{"formula": "uncovered (0001) face of ruthenium", "case": "reacted Cr(CO)6 (split into C4CrO4 (on Ru) and 2 × CO (on Ru)), coverage 0.99 per nm²", "xc": "r2SCAN on r2SCAN+rVV10 geometries", "remark": "other products may be lower", "work function Φ of the adsorbate/substrate system [eV]": 5.97}
{"formula": "Mo(110), with half a layer of O in threefold hollows (2×1)", "case": "reacted B2H6 (split into B2H5 (on Mo and O) and H (on Mo)), coverage 0.89 per nm²", "xc": "r2SCAN on r2SCAN+rVV10 geometries", "remark": "other products may be lower", "work function Φ of the adsorbate/substrate system [eV]": 5.15}